monoclinic C9H12BNO4 (P21) was studied in HSE06, where its calculated band gap equals 4.75 eV.
tetragonal Ag2MgAlS4 (I-4) was studied in HSE06, where its calculated band gap equals 0.00 eV.
Within HSE06, cubic Cu3Ti4O12 (Im-3) is found to have a calculated band gap of 0.00 eV.
Within HSE06, rhombohedral Mg2NiCr3S8 (R-3m) is found to have a calculated band gap of 0.00 eV.
Tl3IBr2 (Immm) was studied in HSE06, where its calculated band gap equals 2.56 eV.
trigonal Ba3SrP2N6 (P-3m1) was studied in HSE06, where its calculated band gap equals 1.66 eV.
Within HSE06, monoclinic Cu2VTe3 (P21/m) is found to have a calculated band gap of 0.00 eV.
rhombohedral PbIn2Br6 (R3) was studied in HSE06, where its calculated band gap equals 2.71 eV.